tetragonal Sr4PbTe5 (space group I4/m, no. 87), light: 638, lifetime: 1, gap: HSE06, bands: semilocal by a photovoltaic cell's simulation (drift-diffusion, with HSE06's gap and AMSET on r2SCAN's bands) => power conversion efficiency under 638 nm laser illumination 0.00 %
orthorhombic Sb2SeS2 (space group Pnma, no. 62), light: 638, lifetime: 1, gap: HSE06, bands: semilocal, shift: 0.35 by a photovoltaic cell's simulation (drift-diffusion from r2SCAN and HSE06, with an input set by hand) (remark: with an input set by hand) => power conversion efficiency under 638 nm laser illumination 50.6 %, PV cell open circuit voltage under laser light (λ = 638 nm) 1.22 V, short-circuit responsivity under a 638 nm laser 503 mA/W, fill factor under 638 nm laser illumination 82 %
orthorhombic ordered Hg0.5Zn0.5S (space group Pna21, no. 33), light: 638, lifetime: 1, gap: HSE06, bands: semilocal by a photovoltaic cell's simulation (drift-diffusion, with HSE06's gap and AMSET on r2SCAN's bands) => power conversion efficiency under 638 nm laser illumination 52.4 %, PV cell open circuit voltage under laser light (λ = 638 nm) 1.33 V, short-circuit responsivity under a 638 nm laser 475 mA/W, fill factor under 638 nm laser illumination 83 %
KMg2SbTe (space group Pnma), light: 638, lifetime: 1, gap: HSE06, bands: semilocal by a photovoltaic cell's simulation (drift-diffusion, with HSE06's gap and AMSET on r2SCAN's bands) => power conversion efficiency under 638 nm laser illumination 3.5 %, PV cell open circuit voltage under laser light (λ = 638 nm) 1.22 V, short-circuit responsivity under a 638 nm laser 49 mA/W, fill factor under 638 nm laser illumination 59 %